According to transition-state theory on optB88-vdW//r2SCAN+rVV10, the reaction O-H* + MoCl5 → O-MoCl4* + HCl at a full inhibitor layer of (dimethylamino)trimethylsilane (bound by SiMe3(NMe2) + H* → SiC3H9* + C2H7N; 2.5 per nm²) on amorphous HfO2 with 6.7 OH per nm² (1.19 nm² cell, gas at 10 Pa) (remark: not checked against measurements; a product has no bond to the surface, and might desorb; a surface atom is drawn up, over an unknown barrier; from a constrained structure, not a true saddle; one patch of a glass that a learned potential made; the separated products may be too high; with estimated vibrations) has a log10 of the net turnover frequency in s⁻¹ at 250 °C, neglecting competing reactions of -0.4, a log10 of the net turnover frequency in s⁻¹ at 400 °C, neglecting competing reactions of -0.7 and a log10 of the net turnover frequency in s⁻¹ at 550 °C, neglecting competing reactions of -1.0.

According to RPBE, a zirconium monovacancy in rock-salt zirconium nitride (space group Fm3̄m) (remark: not checked against measurements) has an elastic dipole P, with P_ij = P δ_ij (positive for expansion of the host) of -4.8 eV.

At the transition-state theory with Eckart tunneling on PW6B95-D3(BJ)//ωB97X-D3(BJ) level, the gas-phase silylation SiH3N(CH3)2 + SiH4 → Si2H6 + HN(CH3)2 (remark: not checked against measurements) shows a log10 of the bimolecular rate constant in cm³/(molecule·s) at 100 °C (high-pressure limit) of -37.1, a log10 of the bimolecular rate constant in cm³/(molecule·s) at 200 °C (high-pressure limit) of -31.9, a log10 of the bimolecular rate constant in cm³/(molecule·s) at 300 °C (high-pressure limit) of -28.5 and a log10 of the bimolecular rate constant in cm³/(molecule·s) at 400 °C (high-pressure limit) of -26.1.

According to r2SCAN+rVV10//rev-vdW-DF2, TiF₃/γ-TiAl(110) (Al-terminated) (remark: the same calculation in rev-vdW-DF2 missed its lab check; the energy of spin polarization is rev-vdW-DF2's; the slab's lower magnetic state isn't used) has an energy of adsorption (negative = exothermic) of -2.85 eV and a formation energy relative to Ti(s), HF(g) and H₂(g) of -6.32 eV.

According to r2SCAN-D4/SMD//B3LYP-D4, the aqueous cleavage of the P-O bond of PO(OH)2-OPO(OH)2 (a cluster model of phosphosilicate glass) by HF2⁻ (3 further explicit waters, etchant at 1 mol/L, associative path) (remark: this method missed its lab check) has a Gibbs free energy of the reactant complex relative to the separated reactants at 25 °C of -67.9 kJ mol⁻¹, a Gibbs free energy of the first transition state (P-F bond formation and H transfer) relative to the separated reactants at 25 °C of 23.7 kJ mol⁻¹, a Gibbs free energy of the first intermediate (adduct) relative to the separated reactants at 25 °C of 1.3 kJ mol⁻¹, a Gibbs free energy of the second intermediate (adduct) relative to the separated reactants at 25 °C of -21.1 kJ mol⁻¹, a free-energy change from the separated reactants to the third transition state at 25 °C (breaking of the P-O bond and transfer of 3 H) of -11.6 kJ mol⁻¹ and a Gibbs energy ΔG of the post-reactive complex relative to the reactants at infinite separation (25 °C) of -90.0 kJ mol⁻¹.

According to harmonic transition-state theory on RPBE//rev-vdW-DF2, cleavage of chlorine from surface-bound AlH(CH₃)₂Cl, with AlH(CH₃)₂ and Cl both staying adsorbed, on RuAl(100) terminated by aluminum has a log10 k_fwd (s⁻¹) at 200 °C of 12.1, a log10 k_fwd (s⁻¹) at 300 °C of 12.2, a log10 k_fwd (s⁻¹) at 400 °C of 12.2 and a log10 of the reverse reaction rate per site in s⁻¹ at unit coverages and 300 °C of 10.0.

At the r2SCAN+rVV10//rev-vdW-DF2 level, POF₃* dissociation to PF₃* + O* at the (211) surface of rhodium (remark: the same calculation in rev-vdW-DF2 missed its lab check; the slab's lower magnetic state isn't used) shows a reaction barrier measured from the adsorbed reactant of 0.12 eV and a transition-state level on the energy profile, with the gas-phase reactant as zero of -0.92 eV.

According to PBEsol (partly with r2SCAN force constants) + T-matrix and Boltzmann transport, chromium on the magnesium site in magnesium oxide (space group Fm3̄m) (defect charge +1, spin moment 3 μ_B, concentration 1·10²⁰ cm⁻³, neglecting scattering by free electrons and holes) (remark: the same calculation in r2SCAN missed its lab check on dopants that give free carriers; the defect's scattering is probably a little low; leaves out scattering by the defect's spin or reorientation) has a drop in κ_lat at T = 300 K of 10 % and an increase in thermal resistivity at 300 K of 2.1 m K/kW.

At the r2SCAN+rVV10 level, nonpolar layered hexagonal GaN in which the layers are held flat, calcium substitutes for 6.25% of the cations and 2.08% of the nitrogen sites are left empty to compensate (σ = 0, single SQS configuration, Ga₄₅Ca₃N₄₇) shows an average QTAIM atomic charge of Ga of 1.68 e, an average QTAIM atomic charge of Ca of 1.43 e and an average QTAIM atomic charge of N of -1.70 e.

According to LAK ΔSCF on r2SCAN geometries, the nearest metal to an H on metal at interstitial H (charge -1) in amorphous phase of InGaZnO₄ (3 K/ps quench) (remark: not checked against measurements; a learned potential made the glass; without the cell's charged background, about 0.2 eV higher per unit of positive charge; most sites include a lasting rearrangement of the glass; most sites probably have a lower form) has a relative Zn 2p binding energy (Zn mean in the defect-free film set to zero), mean across the 10 sites with 3 O + 1 H coordination of -0.05 eV and a relative Zn 2p binding energy (Zn mean in the defect-free film set to zero), mean across the 5 sites with 4 O + 1 H coordination of -0.12 eV.

According to DFT (r2SCAN), an In atom (bonded to 5 O at 2.07 to 2.18 Å) (the higher in coupling of 2 such) in amorphous oxide with a metal composition of In:Ga:Zn = 3:1:2 (no defects, quench #5) (remark: such values missed their lab check, which had only other elements; a learned potential made the glass) has a C_Q (e²qQ/h) of ¹¹⁵In of 205 MHz and a η (EFG) of 0.56.

At the PBEsol + Boltzmann transport level, hexagonal tantalum disilicide (remark: the same calculation in r2SCAN missed its lab check) shows a ρ_ph along the a axis at 295 K of 39.9 μΩ-cm, an electrical resistivity due to phonon scattering at 295 K, current along c of 22.2 μΩ-cm and a direction-averaged phonon-limited resistivity at 295 K of 31.6 μΩ-cm.

At the hybrid DFT (HSE06) level, interstitial H near the interface of Si₃N₄ on the polar faces of Al₀.₂₅Ga₀.₇₅N (5.4 Å deep in a-Si₃N₄ from interface 2 with the (0001̄) N face of Al₀.₂₅Ga₀.₇₅N, coordination 1 N (q = +1), 1 Si (q = -1)) (remark: one site in one model; not converged with the cell's size; this method missed its lab check) shows a Fermi level position above the Al₀.₂₅Ga₀.₇₅N VBM where the stable charge state changes between +1 and -1 of 3.36 eV, an E_C − E_t (+1/-1, Al₀.₂₅Ga₀.₇₅N) of 0.36 eV, a defect level (+1/-1) above E_V of a-Si₃N₄ of 2.66 eV and a thermodynamic transition level (+1/-1), energy below the conduction band minimum of amorphous Si₃N₄ of 1.78 eV.

At the transition-state theory with Eckart tunneling on ωB97M-V//ωB97X-D3(BJ) level, the gas-phase ligand exchange Hf(N(CH3)2)4 + BH3 → HfH(N(CH3)2)3 + BH2N(CH3)2 (remark: not checked against measurements; in ωB97M-V at 300 °C it's limited by collisions, so only an upper bound; overstated, as the saddle lies below the reactants; the pair may be trapped as a complex) shows a log10 of the bimolecular rate constant in cm³/(molecule·s) at 100 °C (high-pressure limit) of -9.2, a log10 of the bimolecular rate constant in cm³/(molecule·s) at 200 °C (high-pressure limit) of -9.2, a log10 of the bimolecular rate constant in cm³/(molecule·s) at 300 °C (high-pressure limit) of -9.1 and a log10 of the bimolecular rate constant in cm³/(molecule·s) at 400 °C (high-pressure limit) of -9.1.

According to ωB97M-V//ωB97X-D3(BJ), the gas-phase dissociative ionization e⁻ + GaCl2(dmae) → GaCl(dmae)⁺ + Cl + 2 e⁻ (dmae: 2-dimethylaminoethoxo) (remark: not checked against measurements) has a thermochemical threshold at 0 K of 10.65 eV.

At the r2SCAN on HSE06 geometries level, phosphorus on the nitrogen site in β-silicon nitride (q = +1, S = 1/2, 3-fold coordinated N site with a mean Si–N distance of 1.73 Å, approximate C_3h symmetry) (remark: this charge is never the stable one) shows a sum of N atomic spin populations of 0.34 electrons, a sum of P atomic spin populations of 0.63 electrons and a sum of Si atomic spin populations of 0.03 electrons.

At the rev-vdW-DF2//r2SCAN+rVV10 level, the reaction O-ZrCl3* + H → O-ZrCl2* + HCl (ligand's removal by a hydrogen atom; following O-H* + ZrCl4 → O-ZrCl3* + HCl; the grafted Zr is bonded to one O and one OH of the surface) on (101) surface of α-cristobalite SiO₂ with 4.9 Q³ silanols per nm² (in-plane supercell area of 1.63 nm²) (remark: not checked against measurements; no other adsorption site was searched) shows an energy of adsorption of the unreacted species (exothermic taken as negative) of -0.04 eV.

According to r2SCAN-D4//ωB97X-D3(BJ), the gas-phase dissociative electron attachment e⁻ + HfCl2(NEt2) → HfCl2 + NEt2⁻ (remark: not checked against measurements) has a thermochemical threshold at 0 K of 3.52 eV.

At the r2SCAN+rVV10 level, the 8-formula-unit BaTiO₃ perovskite supercell with 1 Si substituted for Ti (stress-free, space group Cm) (remark: not checked against measurements; functionals give different space groups) shows an average Ba–ligand bond length of 2.820 Å, a shortest Ba bond length of 2.721 Å, a Ba effective coordination number of 11.8, a largest Ba displacement magnitude u_max from ideal positions of 0.16 Å, an average Ti–ligand bond length of 1.942 Å and a shortest Ti bond length of 1.784 Å.

At the optB88-vdW//rev-vdW-DF2 level, the reaction (Cp)* → cyclo[CCHCHCHCH]* + H* on Al/Ni-terminated NiAl(110) precovered with 12.8 Al per nm² (in-plane cell area 0.94 nm²) (remark: the same calculation in rev-vdW-DF2 missed its lab check on clean surfaces' barriers; the surface itself rearranges) shows a reaction barrier measured from the adsorbed reactant of 1.63 eV.

According to DFT-PBEsol, Ruddlesden-Popper-type Sr₄Ti₃O₁₀ with 1 La and 1 Al substituting for Sr and Ti, respectively, per 2 formula units (lowest arrangement found, stress-free, space group C2, the ideal Ruddlesden-Popper cell's axes a ≤ b) (remark: not checked against measurements; its symmetry isn't settled) has a lattice parameter along the a axis of 3.856 Å, a lattice parameter b of 3.858 Å, a unit-cell edge length c of 28.047 Å, a volume per formula unit of 208.61 Å^3 and an average cation–anion–cation bond angle between linked octahedra of 172.4 °.

According to DFT-PBEsol, rutile TiO₂ with 1 Ti replaced by Sc and 1 by Sb in a supercell of 8 formula units (minimum-energy configuration among those sampled, fully optimized, C2/m symmetry, axes as in undistorted rutile, ordered a ≤ b) (remark: the same calculation in r2SCAN+rVV10 missed its lab check; undoped rutile TiO2 comes out much too soft) has a soft phonon frequency for polarization along a of 114 1/cm, a frequency of the b-polarised soft phonon of 114 1/cm, an ω_soft (E ∥ c) of 67 1/cm, a soft-mode dielectric strength normalised to the sum over all polar phonons (E ∥ a) of 0.28, a b-axis soft-mode contribution normalized to the b-axis ionic dielectric constant of 0.28 and a proportion of the ionic dielectric response along c arising from the soft phonon of 0.87.

At the rev-vdW-DF2 level, the fragmentation of surface-bound SiH₃SiHSiH₃ into surface-bound SiH₃SiH and SiH₃ on the Si-terminated (021) plane of C49-type TiSi₂ (a shortest, b longest) (remark: this method missed its lab check; the saddle has no imaginary mode on a rigid slab) shows a reaction barrier measured from the adsorbed reactant of 0.37 eV.

According to PBEsol on HSE06 geometries, interstitial Ti in wurtzite GaN (space group P63mc) (charge +2, spin 1, about C3v symmetry, nucleus: Ga with 4 N at 1.90 to 2.03 Å and 1 Ti at 2.65 Å, 2.65 Å from the atom with the most spin, mean of 3 alike) (remark: the isotropic part lacks core polarization) has an isotropic hf interaction constant a of ⁶⁹Ga of -10.5 MHz and a ⁶⁹Ga anisotropic hyperfine parameter b (A∥ = a + 2b) of -1.41 MHz.